Simulation summary

Calculations on C replacing O in orthorhombic HfO2 (hafnium oxide) in Pca2_1 (global-minimum configuration found for each charge state) with HSE06 hybrid DFT (remark: the supercell may bias an open shell's anisotropy; not checked against measurements) yield an algebraically smallest eigenvalue of P_ij, the elastic dipole tensor, in the -1 charge state with E_F at the valence-band edge (positive if the crystal expands) of 3.2 eV, an intermediate principal value of the elastic dipole tensor (positive = expansive) for charge state -1, Fermi level at the VBM of 7.8 eV and a P_max(q = -1, E_F = E_VBM), largest eigenvalue of the elastic dipole tensor (positive = expansion) of 10.9 eV.
With r2SCAN meta-GGA, we obtain for the complex formed by N replacing C and a C monovacancy in 4H-silicon carbide in P6_3mc (in the lowest-energy configuration along its migration path) (remark: a rival form or path lies close; not checked against measurements) an algebraically smallest eigenvalue of P_ij, the elastic dipole tensor, in the -1 charge state with E_F at the valence-band edge (positive if the crystal expands) of -25.9 eV, an intermediate principal value of the elastic dipole tensor (positive = expansive) for charge state -1, Fermi level at the VBM of 2.2 eV and a P_max(q = -1, E_F = E_VBM), largest eigenvalue of the elastic dipole tensor (positive = expansion) of 17.1 eV.